Simulation summary

Q: What does r2SCAN+rVV10 give for cubic Ba2ZnUO6 (Fm-3m, No. 225)?
A: The V/N is 14.6 A^3/atom.